{"compound": "Tl4CdPu3O12", "space_group": "Im-3m", "method": "r2SCAN+U", "VBM offset between the two spin channels [eV]": 0.25, "energy of the other spin channel's band edge above the conduction band minimum [eV]": 0.83}
{"compound": "La2MgInN", "space_group": "P4/mmm", "method": "r²SCAN", "magnitude of the Mg quadrupole coupling constant [MHz]": 12.0, "max. NQR freq. (Mg) [MHz]": 3.60, "principal component of the electric field gradient at the indium site [×10²¹ V/m²]": -3.01, "asymmetry parameter of the electric field gradient at In": 0.00, "magnitude of the In quadrupole coupling constant [MHz]": 56.2, "max. NQR freq. (In) [MHz]": 9.37}
{"compound": "TiNb2Te6", "space_group": "C2/m", "method": "r2SCAN+rVV10", "volume per atom [Å³ per atom]": 27.2}
{"compound": "BaSn2Bi3", "space_group": "Pmmn", "method": "r2SCAN+rVV10", "minimum Sn–Bi interatomic distance [Å]": 3.03, "minimum Ba–Bi interatomic distance [Å]": 3.55}
{"compound": "Cs2OsCl5F", "space_group": "I4mm", "method": "r2SCAN+rVV10", "maximum spin moment within an atomic sphere [Bohr magnetons]": 0.92}
{"compound": "IBr", "space_group": "Cmcm", "method": "r2SCAN+rVV10", "average Bader volume of I [Å^3]": 39.8, "average Bader volume of Br [Å^3]": 33.1}
{"compound": "Mg2In5", "space_group": "C2/c", "method": "r²SCAN", "CIE L*": 96, "CIE a*": 0.00, "yellowness (b*)": 0.00, "CIELAB chroma C*": 0.00}
{"compound": "MoPt2Ge2Si", "space_group": "Pmc21", "method": "r²SCAN", "ωp [eV]": 3.46, "√⟨v_F²⟩ [×10⁵ m/s]": 5.95, "resistivity–mean free path product (ρλ) [×10⁻¹⁶ Ω m²]": 25.5, "lowest Drude plasma frequency [eV]": 2.38, "Drude plasma energy (maximum over directions) [eV]": 4.07, "ρλ product along the best axis [×10⁻¹⁶ Ω m²]": 19.5}
{"compound": "Sc4NiCu3", "space_group": "P4/mmm", "method": "r²SCAN", "minimum Sc–Ni interatomic distance [Å]": 2.74, "minimum Sc–Cu interatomic distance [Å]": 2.79}
{"compound": "AgSn2GeTe4", "space_group": "P2/m", "method": "r2SCAN+rVV10", "elastic constant C44 [GPa]": 36.8, "elastic constant C55 [GPa]": 38.6, "elastic constant C66 [GPa]": 28.3, "elastic constant C15 [GPa]": -15.6, "elastic constant C25 [GPa]": 16.8, "elastic constant C35 [GPa]": 2.1}
{"compound": "Mg30ZnVO32", "space_group": "P4/mmm", "method": "r2SCAN+U", "E_form [eV atom⁻¹]": -2.97}
{"compound": "Na4TlBr5", "space_group": "Immm", "method": "r2SCAN+rVV10", "effective hole mass parallel to b [mₑ]": 0.23, "hole eff. mass (a direction) [mₑ]": 8.5}
{"compound": "Ba3Sn2Sb4", "space_group": "C2/m", "method": "HSE", "theoretical band gap in the presence of spin-orbit coupling [eV]": 0.00}
{"compound": "MnInCrO4", "space_group": "Imma", "method": "r2SCAN+U", "shear modulus μ [GPa]": 60.7, "modulus of elasticity in tension [GPa]": 162, "Poisson's coefficient ν": 0.33, "mass density [g cm⁻³]": 5.66, "bulk modulus (K) [GPa]": 162, "universal anisotropy index A^U": 0.34}
{"compound": "RbTaWO6", "space_group": "Imma", "method": "r²SCAN", "energy above the convex hull [meV per atom]": 10, "cohesive energy [eV atom⁻¹]": 6.44, "mass density [g cm⁻³]": 6.53, "E_form (SOC) [eV atom⁻¹]": -2.687}
{"compound": "SrPbCdO2Cl2", "space_group": "Cm", "method": "r²SCAN", "hole effective mass mh* at 7° from the (100) normal [mₑ]": 1.2, "effective hole mass parallel to b [mₑ]": 2.4, "effective mass of holes at 7° to the c-axis [mₑ]": 3.8}